Computed values

Within r2SCAN+U, BaYMn2O5 [P4/mmm] is found to have a Ba 5d projected DOS at the Fermi level (states/eV per Ba atom) of 0.002, an Y 4d projected DOS at the Fermi level (states/eV per Y atom) of 0.006, a Mn 3d projected DOS at the Fermi level (states/eV per Mn atom) of 0.20 and an O 2p projected DOS at the Fermi level (states/eV per O atom) of 0.056.
Within r²SCAN, YCuS2 [P-42_1m] is found to have an electron band mass of 0.47 mₑ.
BaZnGa [Imm2] was studied in r²SCAN, where its Ga 4p orbital occupancy per atom equals 3.2 and its Ga 4p-band center vs. E_F (occupied states) equals -1.79 eV.
NbIBrCl2 [Immm] was studied in r2SCAN with spin–orbit coupling, where its valence-band spin splitting equals 0.00 meV, its spin-splitting parameter α of the valence band equals 0.00 eV Å, its CB spin splitting equals 0.00 meV and its spin-splitting coefficient α_CB equals 0.00 eV Å.
Zr5Zn [Cmmm] was studied in r²SCAN, where its width of the hyperbolic region equals 0.00 eV and its absorptive part ε_2 of the interband dielectric function averaged from 800 to 2500 nm equals 54.
YTi2TaO8 [C2/m] was studied in r²SCAN, where its average Bader charge of Y equals 2.27 e, its average Bader charge of Ti equals 2.35 e, its average Bader charge of Ta equals 3.05 e and its average Bader charge of O equals -1.25 e.
BaMg3In2 [C2/m] was studied in r²SCAN, where its absorption cross section per unit volume of a small sphere in water from 400 to 700 nm equals 15 μm²/μm³ and its absorption cross section per unit volume of a small sphere in water from 700 to 1350 nm equals 5.4 μm²/μm³.
Within r²SCAN, Fe3Rh12Cu [P4/mmm] is found to have a Fe 3d projected DOS at the Fermi level (states/eV per Fe atom) of 0.41, a Rh 4d projected DOS at the Fermi level (states/eV per Rh atom) of 0.92 and a Cu 3d projected DOS at the Fermi level (states/eV per Cu atom) of 0.35.
Li3SbS4 [Pmn21] was studied in r²SCAN, where its E(VB) − E(VB−1) equals 0.00 eV.
TiVC [Pnma] was studied in r²SCAN, where its modulus of rigidity equals 110 GPa, its elastic modulus (E) equals 277 GPa, its Poisson's ratio (μ) equals 0.25, its ρ equals 5.15 g cm⁻³, its K equals 187 GPa and its universal anisotropy factor A_U equals 1.7.
TaNbC [P3m1] was studied in r²SCAN, where its absorptive part ε_2 of the interband dielectric function averaged from 800 to 2500 nm equals 37.
Ca2Rh5Sn4 [Fmmm] was studied in r²SCAN, where its absorption cross section per unit volume of a small sphere in water from 400 to 700 nm equals 22 μm²/μm³ and its absorption cross section per unit volume of a small sphere in water from 700 to 1350 nm equals 4.7 μm²/μm³.